Computed values

- Mg5ZnS2Te4 (Cm): r2SCAN meta-GGA energy of formation -1.12 eV per atom